Calculated properties

formula; symmetry; case; method; remark; result
Pr3Si2O8Cl; No. 15; temp. 300 K; r2SCAN meta-GGA; -; "median mean free path (MFP) of heat-conducting phonons 20 nm; median group velocity of heat-carrying phonons 2.7 km/s; κ-weighted median phonon relaxation time 5.2 ps"
In2GeS4; No. 62; hole carriers; r²SCAN+SOC; The undoped crystal's own electrons and holes change the coefficient by 10 μV/K or more up to 10¹⁸ per cm³ at 900 K, and the second set's often at heavier doping and lower temperature too. Those values hang on the gap, and on giving electrons and holes the same relaxation time. r2SCAN usually makes a gap too narrow. HSE06 gives these bands a gap of 1.30 eV; "thermopower at 600 K for a doping level of 1e+18 cm⁻³ 606 μV/K; thermopower at 600 K for a doping level of 1e+19 cm⁻³ 410 μV/K; thermopower at 600 K for a doping level of 1e+20 cm⁻³ 223 μV/K; thermopower at 600 K for a doping level of 1e+21 cm⁻³ 53 μV/K"
BaNiIrO6; P312; -; r²SCAN+U and HSE06; signs depend on the cell's orientation; "d14 coefficient -9.5 pC/N; d22 coefficient -2.4 pC/N"
Lu2GeO5; No. 14; -; r2SCAN meta-GGA; -; "wavenumber of the most intense Raman band 846 cm^-1; area fraction of the most intense Raman line in per cent 23; scattering efficiency of the strongest Raman line 86 ×10⁻⁹ per cm per sr; total Raman scattering efficiency 370 ×10⁻⁹ per cm per sr; isotropic average of the electronic dielectric tensor 3.68"
LaHO; No. 129; temp. 300 K; r2SCAN meta-GGA; -; "3rd-order/2nd-order force ratio in percent for thermal displacements with classical statistics 16; four-phonon percentage of the total scattering rate of heat-carrying phonons 3; percentage of κ_lat carried by phonon coherences 3"
Cu2HgSnSe2S2; No. 42; -; r2SCAN meta-GGA; -; E_f -0.35 eV/atom
defect chalcopyrite ZnGa2Se4; I-4; at 300 K; r2SCAN meta-GGA; -; "phonon frequency at 50% of cumulative κ_lat (grain size 100 nm) 51 cm^-1; phonon frequency at 90% of cumulative κ_lat (grain size 100 nm) 91 cm^-1"
Ba6Y2W3O18; No. 166; hole carriers; HSE06+SOC; -; "thermopower at 900 K for a doping level of 1e+18 cm⁻³ 858 μV/K; thermopower at 900 K for a doping level of 1e+19 cm⁻³ 660 μV/K; thermopower at 900 K for a doping level of 1e+20 cm⁻³ 461 μV/K; thermopower at 900 K for a doping level of 1e+21 cm⁻³ 262 μV/K"